Computed values

r²SCAN+U run on RbAg2FeV2O8 (P-3, trigonal) finished: formation energy per atom = -1.84 eV per atom
DFT (r2SCAN) run on Sr3VO6 (Cmc21, orthorhombic) finished: formation energy per atom = -2.87 eV per atom
r²SCAN+rVV10 run on Mg2Al2Se3S2 (P-3m1) finished: formation energy per atom = -1.32 eV per atom
DFT (r2SCAN) run on LiCa3RuO6 (R-3c, rhombohedral) finished: formation energy per atom = -2.52 eV per atom
DFT (r2SCAN) run on neodymium aluminum borate (R32, rhombohedral) finished: formation energy per atom = -3.06 eV per atom
DFT (r2SCAN) run on fluorite-type NbH2 (Fm-3m) finished: formation energy per atom = -0.27 eV per atom
DFT (r2SCAN) run on Na3LiP2O7 (C2221, orthorhombic) finished: formation energy per atom = -2.46 eV per atom
DFT (r2SCAN) run on YbNi2P2 (I4/mmm, tetragonal) finished: formation energy per atom = -1.04 eV per atom